Compound & Functional & Result \\
\hline
junction between In$_x$Al$_{1-x}$As (x = 0.875) and In$_{0.25}$Al$_{0.75}$As$_{0.1875}$Sb$_{0.8125}$, coherently strained to (001)-oriented In$_{0.875}$Al$_{0.125}$As & HSE06 + SOC & ΔE$_c$ (In$_{0.25}$Al$_{0.75}$As$_{0.1875}$Sb$_{0.8125}$ relative to In$_{0.875}$Al$_{0.125}$As) 1.12 eV; ΔE$_v$ (In$_{0.875}$Al$_{0.125}$As relative to In$_{0.25}$Al$_{0.75}$As$_{0.1875}$Sb$_{0.8125}$) -0.395 eV; calculated band gap of In$_{0.875}$Al$_{0.125}$As 0.567 eV; calculated band gap of In$_{0.25}$Al$_{0.75}$As$_{0.1875}$Sb$_{0.8125}$ 1.30 eV \\
Ge/Si0.625Ge0.375 on Ge(110) & HSE06 + SOC & ΔE$_c$ (Si$_{0.625}$Ge$_{0.375}$ relative to Ge) -0.224 eV; ΔE$_v$ (Ge relative to Si$_{0.625}$Ge$_{0.375}$) 0.376 eV; calculated band gap of Ge 0.716 eV; calculated band gap of Si$_{0.625}$Ge$_{0.375}$ 0.867 eV \\